First-principles data

crystal & system & method & remark & result \\
\hline
Mo(111) slab with a CH3O adsorbate layer & 1.2 nm² cell & rev-vdW-DF2 & - & average formation energy per adsorbate at a coverage of 0.8 nm⁻², relative to gas-phase CH4, H2O and H2 -0.29 eV; average formation energy per adsorbate at a coverage of 3.3 nm⁻², relative to gas-phase CH4, H2O and H2 -0.34 eV; average formation energy per adsorbate at a coverage of 5.8 nm⁻², relative to gas-phase CH4, H2O and H2 -0.37 eV; average formation energy per adsorbate at a coverage of 6.7 nm⁻², relative to gas-phase CH4, H2O and H2 -0.36 eV; average formation energy per adsorbate at a coverage of 8.3 nm⁻², relative to gas-phase CH4, H2O and H2 -0.28 eV; average formation energy per adsorbate at a coverage of 10.0 nm⁻², relative to gas-phase CH4, H2O and H2 -0.05 eV \\
adlayer of PtCp on Si-terminated PtSi(011) (axes b < a < c) & 1.58 nm² cell & rev-vdW-DF2 & not checked against measurements; lies above a mixture of thinner and denser layers in rev-vdW-DF2 & average formation energy per adsorbate at a coverage of 1.3 nm⁻², relative to bulk Pt and gas-phase CH4 and H2 5.18 eV \\
Rh(211) slab with a NH adsorbate layer & 1.07 nm² cell & RPBE//rev-vdW-DF2 & - & mean energy of formation per adsorbate from NH3(g) and H2(g) at 0.9 per nm² 0.25 eV; mean energy of formation per adsorbate from NH3(g) and H2(g) at 3.7 per nm² 0.35 eV; mean energy of formation per adsorbate from NH3(g) and H2(g) at 5.6 per nm² 0.45 eV; mean energy of formation per adsorbate from NH3(g) and H2(g) at 7.5 per nm² 0.61 eV; mean energy of formation per adsorbate from NH3(g) and H2(g) at 9.4 per nm² 0.72 eV; mean energy of formation per adsorbate from NH3(g) and H2(g) at 11.2 per nm² 0.88 eV \\
F adatom layer on CoAl(110) terminated by both Al and Co atoms & 0.91 nm² cell & optB88-vdW//rev-vdW-DF2 & not checked against measurements; the surface itself rearranges; at best metastable in rev-vdW-DF2 & average formation energy per adsorbate with respect to F2 gas, 15.4 adsorbates/nm² -3.66 eV \\
an adlayer of atomic N on Si/Ti-terminated C54-TiSi2(131) (axes a < b < c) & 1.11 nm² cell & rev-vdW-DF2 & not checked against measurements; the surface itself rearranges; lies above a mixture of thinner and denser layers in rev-vdW-DF2; may be far too high, as forms that rebuild the surface were set aside & average formation energy per adsorbate with respect to N2 gas, 15.4 adsorbates/nm² -1.14 eV \\
Ru(10-11) slab with a NH adsorbate layer & 0.93 nm² cell & rev-vdW-DF2 & - & mean energy of formation per adsorbate from NH3(g) and H2(g) at 1.1 per nm² -0.98 eV; mean energy of formation per adsorbate from NH3(g) and H2(g) at 4.3 per nm² -0.89 eV; mean energy of formation per adsorbate from NH3(g) and H2(g) at 7.6 per nm² -0.75 eV; mean energy of formation per adsorbate from NH3(g) and H2(g) at 9.7 per nm² -0.58 eV; mean energy of formation per adsorbate from NH3(g) and H2(g) at 10.8 per nm² -0.47 eV; mean energy of formation per adsorbate from NH3(g) and H2(g) at 11.9 per nm² -0.29 eV \\
adlayer of NbCp on Si-terminated NbSi2(10-12) & 2.05 nm² cell & optB88-vdW//rev-vdW-DF2 & not checked against measurements; the surface itself rearranges & average formation energy per adsorbate at a coverage of 2.0 nm⁻², relative to bulk Nb and gas-phase CH4 and H2 3.48 eV; average formation energy per adsorbate at a coverage of 2.4 nm⁻², relative to bulk Nb and gas-phase CH4 and H2 3.55 eV; average formation energy per adsorbate at a coverage of 2.9 nm⁻², relative to bulk Nb and gas-phase CH4 and H2 3.70 eV; average formation energy per adsorbate at a coverage of 3.4 nm⁻², relative to bulk Nb and gas-phase CH4 and H2 3.89 eV; average formation energy per adsorbate at a coverage of 4.9 nm⁻², relative to bulk Nb and gas-phase CH4 and H2 4.80 eV \\
θ-CuAl2(001) slab with Al termination and a CH3CH(CH2)CH3 adsorbate layer & 1.46 nm² cell & optB88-vdW//rev-vdW-DF2 & not checked against measurements; the surface itself rearranges & mean energy of formation per adsorbate from CH4(g) and H2(g) at 3.4 per nm² 1.74 eV; mean energy of formation per adsorbate from CH4(g) and H2(g) at 4.1 per nm² 1.73 eV; mean energy of formation per adsorbate from CH4(g) and H2(g) at 4.8 per nm² 1.94 eV; mean energy of formation per adsorbate from CH4(g) and H2(g) at 5.5 per nm² 2.17 eV \\
Ir(211) slab with an Al(CH3) adsorbate layer & 1.09 nm² cell & rev-vdW-DF2 & not checked against measurements; a forced packing, past saturation & average formation energy per adsorbate at a coverage of 11.9 nm⁻², relative to bulk Al and gas-phase CH4 and H2 -1.09 eV; average formation energy per adsorbate at a coverage of 12.8 nm⁻², relative to bulk Al and gas-phase CH4 and H2 -0.86 eV \\
an adlayer of CH3C on Al/Ni-terminated NiAl(110) & 0.94 nm² cell & RPBE//rev-vdW-DF2 & not checked against measurements & mean energy of formation per adsorbate from CH4(g) and H2(g) at 7.5 per nm² 3.03 eV; mean energy of formation per adsorbate from CH4(g) and H2(g) at 8.5 per nm² 3.10 eV; mean energy of formation per adsorbate from CH4(g) and H2(g) at 9.6 per nm² 3.44 eV \\
an adlayer of SiH on Ni(111) & 0.85 nm² cell & RPBE//rev-vdW-DF2 & not checked against measurements; lies above a mixture of thinner and denser layers in rev-vdW-DF2 & mean energy of formation per adsorbate from SiH4(g) and H2(g) at 10.6 per nm² -0.67 eV \\
an adlayer of NH2 on Ni/Si-terminated NiSi(111) & 1.16 nm² cell & optB88-vdW//rev-vdW-DF2 & not checked against measurements; the surface itself rearranges & mean energy of formation per adsorbate from NH3(g) and H2(g) at 12.1 per nm² -0.44 eV \\
an adlayer of CH3O on Al-terminated γ-TiAl(110) & 1.37 nm² cell & r²SCAN+rVV10//rev-vdW-DF2 & not checked against measurements; the slab's lower magnetic state isn't used & average formation energy per adsorbate at a coverage of 0.7 nm⁻², relative to gas-phase CH4, H2O and H2 -0.15 eV; average formation energy per adsorbate at a coverage of 2.9 nm⁻², relative to gas-phase CH4, H2O and H2 -0.27 eV; average formation energy per adsorbate at a coverage of 4.4 nm⁻², relative to gas-phase CH4, H2O and H2 -0.25 eV; average formation energy per adsorbate at a coverage of 8.8 nm⁻², relative to gas-phase CH4, H2O and H2 -0.09 eV \\
an adlayer of CoCp on Co(0001) & 1.33 nm² cell & rev-vdW-DF2 & not checked against measurements & average formation energy per adsorbate at a coverage of 0.8 nm⁻², relative to bulk Co and gas-phase CH4 and H2 5.20 eV; average formation energy per adsorbate at a coverage of 1.5 nm⁻², relative to bulk Co and gas-phase CH4 and H2 5.24 eV; average formation energy per adsorbate at a coverage of 2.3 nm⁻², relative to bulk Co and gas-phase CH4 and H2 5.22 eV; average formation energy per adsorbate at a coverage of 3.0 nm⁻², relative to bulk Co and gas-phase CH4 and H2 5.26 eV; average formation energy per adsorbate at a coverage of 4.5 nm⁻², relative to bulk Co and gas-phase CH4 and H2 5.76 eV; average formation energy per adsorbate at a coverage of 5.3 nm⁻², relative to bulk Co and gas-phase CH4 and H2 6.00 eV \\
SiH adlayer on Si-terminated NiSi2(111) & 1.15 nm² cell & optB88-vdW//rev-vdW-DF2 & not checked against measurements; lies above a mixture of thinner and denser layers in rev-vdW-DF2 & mean energy of formation per adsorbate from SiH4(g) and H2(g) at 3.5 per nm² -0.32 eV \\
an adlayer of atomic C on Mo/Si-terminated tetragonal MoSi2(110) & 1.25 nm² cell & r²SCAN+rVV10//rev-vdW-DF2 & not checked against measurements; lies above a mixture of thinner and denser layers in rev-vdW-DF2 & mean energy of formation per adsorbate from CH4(g) and H2(g) at 4.8 per nm² 2.09 eV \\